Simulation summary

When the reaction Mn(EtCp)2 → Mn(EtCp)* + EtCp* (Mn(EtCp)2 = bis(ethylcyclopentadienyl)manganese) on bare (111) face of copper (0.88 nm² surface unit cell) is calculated with optB88-vdW//r2SCAN+rVV10 (remark: not checked against measurements; the gas's spin state is unsure), the adsorbed-product state energy with respect to the isolated reactants is -2.31 eV.
We ran r2SCAN+rVV10 on Si2H6 adsorbed on amorphous HfO2 with 6.7 OH per nm² (1.19 nm² cell) (remark: one patch of a glass that a learned potential made) and found that its shortest distance from the molecule's H to the surface's Hf is 2.54 Å.
We ran transition-state theory on optB88-vdW//r2SCAN+rVV10 on the reaction C8H17S* + H2 → OctSH + H* at a full inhibitor layer of 1-octanethiol (bound by OctSH → C8H17S* + ½ H2; 5.9 per nm²) on bare (110) face of molybdenum (A = 1.54 nm², P = 10 Pa) (remark: r2SCAN+rVV10 missed its lab check on layers' densities and losses; a higher saddle may lie on the way) and found that its log10 of the net rate per site in s⁻¹ at 150 °C, ignoring competing reactions is -27.2, its log10 of the net rate per site in s⁻¹ at 250 °C, ignoring competing reactions is -19.6, its log10 of the net rate per site in s⁻¹ at 350 °C, ignoring competing reactions is -14.8 and its log10 of the net rate per site in s⁻¹ at 450 °C, ignoring competing reactions is -11.4.
When the reaction MoCl5 → MoCl4* + Cl* at a full inhibitor layer of FC6H4NH2 (bound by FC6H4NH2 → C6H5NF* + ½ H2; 2.7 per nm²), less one molecule per cell, on bare (110) face of tungsten (1.48 nm² surface unit cell) is calculated with r2SCAN+rVV10 (remark: the inhibitors move aside, over an unknown barrier), the dTS(Mo–Cl), reacting atoms is 3.28 Å, the dTS(Mo–W), reacting atoms is 2.90 Å and the dTS(Cl–W), reacting atoms is 2.67 Å.
We ran rev-vdW-DF2//r2SCAN+rVV10 on the reaction O-H* + Ru(EtCp)2 → O-Ru(EtCp)* + EtCpH (Ru(EtCp)2 = bis(ethylcyclopentadienyl)ruthenium) at a full inhibitor layer of (dimethylamino)dimethyl(3,3,3-trifluoropropyl)silane (bound by SiMe2(C2H4CF3)(NMe2) + H* → SiC5H10F3* + C2H7N; 2.1 per nm²) on OH-terminated amorphous SiO₂ (4.1 OH nm⁻²) (1.45 nm² surface unit cell) (remark: not checked against measurements; an unconfirmed saddle; one patch of a glass that a learned potential made; the slab has a lower form) and found that its transition-state energy relative to the separated reactants is 2.19 eV and its energy barrier with respect to the adsorbed state is 2.87 eV.
When tricarbonyl(trimethylenemethane)ruthenium adsorbed on a full inhibitor layer of diethyl disulfide (bound by Et2S2 → 2 C2H5S*; 2.8 per nm²) on clean TiN(100) surface (A = 1.78 nm², P = 10 Pa) is calculated with transition-state theory on optB88-vdW//r2SCAN+rVV10 (remark: not checked against measurements; its electronic state is in doubt; with estimated vibrations), the log10 of the equilibrium fractional coverage by the intact molecule at 250 °C, ignoring reactions is -8.6.
We ran optB88-vdW//r2SCAN+rVV10 on bis(ethylcyclopentadienyl)ruthenium adsorbed on a full inhibitor layer of 1-hexene (bound by BuCHCH2 → C6H11* + ½ H2; 4.4 per nm²) on bare (0001) face of ruthenium (1.57 nm² surface unit cell) (remark: not checked against measurements) and found that its adsorption energy of the intact molecule, negative when bound is -1.05 eV.
We ran optB88-vdW//r2SCAN+rVV10 on the reaction N-H* + HfCl4 → N-HfCl3* + HCl at a full inhibitor layer of pinacolborane (bound by HBpin + H* → BC6H12O2* + H2; 1.7 per nm²) on NH₂/NH-terminated amorphous Si₃N₄ (4.3 NH₂/nm², 4.3 NH/nm²) (1.16 nm² surface unit cell) (remark: not checked against measurements; its edge-sharing tetrahedra may be unusually reactive; one patch of a glass that a learned potential made; the slab has a lower form) and found that its adsorbed-product state energy with respect to the isolated reactants is -0.75 eV.
When the initial uptake of tetrakis(ethylmethylamido)hafnium with no inhibitor on bare Cu(111) versus amorphous SiO2 with 4.1 Si-CH3 per nm² (10 Pa precursor partial pressure) is calculated with transition-state theory on rev-vdW-DF2//r2SCAN+rVV10 (no better than guessing on published processes) (remark: this method missed its lab check on sticking probabilities; first steps on ideal surfaces, not a film's selectivity; one patch of a glass that a learned potential made; the slab may have a lower form; this approach missed its lab check on selectivity; uptake on Cu(111) may be too high; uptake on methylated SiO2 is rough), the log10 of the uptake rate on Cu(111) over that on methylated SiO2 (150 °C) is 25.1, the log10 of the uptake rate on Cu(111) over that on methylated SiO2 (250 °C) is 22.2 and the log10 of the uptake rate on Cu(111) over that on methylated SiO2 (350 °C) is 19.4.